Simulation summary

Si(001)-2×1, clean, simulated with four surface dimers per cell, reaction SiH3CH3(g) → SiH2CH3* + H* (dissociative adsorption) at the two atoms of one dimer (bare Si and bare Si), 1.18 nm² cell by transition-state theory on rev-vdW-DF2//r2SCAN+rVV10 (remark: r2SCAN+rVV10 missed its lab check on barriers) => log10 r (r in s⁻¹ per free site), from the gas phase at 1 Torr and 400 °C 2.7, log10 r (r in s⁻¹ per free site), from the gas phase at 1 Torr and 600 °C 2.6, log10 r (r in s⁻¹ per free site), from the gas phase at 1 Torr and 800 °C 2.5, log10 r (r in s⁻¹ per free site), from the gas phase at 1 Torr and 1000 °C 2.5, common logarithm of the rate constant in s⁻¹ for the adsorbed reactant to cross the barrier at 400 °C 9.6, common logarithm of the rate constant in s⁻¹ for the adsorbed reactant to cross the barrier at 600 °C 10.2